## monoclinic HfO2 [P21/c], Sn on Hf's site next to interstitial N, charge +1, atom: N with 2 O at 1.46 to 1.52 Å and 2 Hf at 2.15 to 2.43 Å, part of the defect
PBEsol ΔSCF on r²SCAN geometries results
remark: such values missed their lab check
core-level N 1s binding-energy shift (relative to N on O's site at charge -1): 5.28 eV

## GaN, nearest-neighbor Sc_{Ga}–Fᵢ pair, charge -1, atom: N with 3 Ga at 1.90 to 1.97 Å and 1 Sc at 2.11 Å, 2.1 Å from the defect
r²SCAN ΔSCF results
remark: such values missed their lab check
core-level N 1s binding-energy shift (relative to the perfect crystal): -1.11 eV
initial-state part of the N 1s shift (relative to the perfect crystal): -1.19 eV
final-state (screening) part of the N 1s shift (relative to the perfect crystal): 0.08 eV